Calculated properties

* NaMgF3 (space group Pm-3m): DFT-r2SCAN mass density 2.95 g/cm³, E_hull (compound itself excluded from the hull) 50 meV/atom, cohesive energy (E_coh) 4.55 eV/atom; vs experiment: NaMgF3 (neighborite, perovskite type, Pcmn, Pnma): density 3.058 g/cm³ (X-ray density)
* Mg4Ba3Ge4 (space group I4/mmm, tetragonal): DFT-r2SCAN mass density 4.49 g/cm³, E_hull (compound itself excluded from the hull) 5 meV/atom, cohesive energy (E_coh) 3.19 eV/atom, N(EF) 0.08 per eV per atom